A La_Hf-Cu_i pair in m-hafnium oxide (overall spin moment 0 μB when the defect charge is 0, 1 μB when it is -1, metastable arrangement when it is 0) was studied in r²SCAN + one-dimensional multiphonon theory with HSE06 coupling (remark: one charge is never the lowest (negative U); from an extrapolated curve; such values missed their lab check badly, and real capture can be far faster), where its electron-capture cross section of the 0 charge state at room temperature, direct multiphonon process equals 3.7e-16 cm².

The reaction O-AlMe2* + MeNH2 → O-AlMe(NHMe)* + CH4 (co-reactant's ligand exchange; following O-H* + AlMe3 → O-AlMe2* + CH4; the grafted Al is bonded to one O and one OH of the surface) on α-cristobalite SiO2(101) with 4.9 single silanols per nm² (1.63 nm² cell) was studied in HSE06-D3(BJ)//r²SCAN+rVV10 with a ωB97M-V cluster correction (remark: not checked against measurements; includes a rearrangement of the surface), where its E_ads before reaction (negative = bound) equals -1.14 eV.